{"compound": "tetragonal SrAl2Cm2O7", "space_group": "I4/mmm, No. 139", "method": "DFT-r2SCAN", "mean Bader charge (Sr) [e]": 1.61, "mean Bader charge (Al) [e]": 2.59, "mean Bader charge (Cm) [e]": 2.07, "mean Bader charge (O) [e]": -1.56}
{"compound": "monoclinic C8H9NO2", "space_group": "P2_1/c, No. 14", "method": "r²SCAN+rVV10", "mean Bader charge (C) [e]": 0.14, "mean Bader charge (H) [e]": 0.17, "mean Bader charge (O) [e]": -1.00, "mean Bader charge (N) [e]": -0.70}
{"compound": "orthorhombic Mo2IrB2", "space_group": "Immm, No. 71", "method": "DFT-r2SCAN", "mean Bader charge (Mo) [e]": 0.94, "mean Bader charge (Ir) [e]": -0.95, "mean Bader charge (B) [e]": -0.47}
{"compound": "hexagonal LaScNi4Ga2", "space_group": "P-6m2, No. 187", "method": "DFT-r2SCAN", "mean Bader charge (La) [e]": 1.37, "mean Bader charge (Sc) [e]": 1.58, "mean Bader charge (Ni) [e]": -0.70, "mean Bader charge (Ga) [e]": -0.08}
{"compound": "orthorhombic ScOsGe2", "space_group": "Pbam, No. 55", "method": "DFT-r2SCAN", "mean Bader charge (Sc) [e]": 1.56, "mean Bader charge (Os) [e]": -0.93, "mean Bader charge (Ge) [e]": -0.32}
{"compound": "orthorhombic La2Ru2Ir3B4", "space_group": "Fmmm, No. 69", "method": "DFT-r2SCAN", "mean Bader charge (La) [e]": 1.57, "mean Bader charge (Ru) [e]": -0.18, "mean Bader charge (Ir) [e]": -0.81, "mean Bader charge (B) [e]": -0.09}
{"compound": "Y3Ni7B2", "space_group": "R-3m", "method": "DFT-r2SCAN", "mean Bader charge (Y) [e]": 1.54, "mean Bader charge (Ni) [e]": -0.56, "mean Bader charge (B) [e]": -0.36}
{"compound": "trinickel diborate kotoite", "method": "r²SCAN+U", "mean Bader charge (Ni) [e]": 1.37, "mean Bader charge (B) [e]": 2.41, "mean Bader charge (O) [e]": -1.49}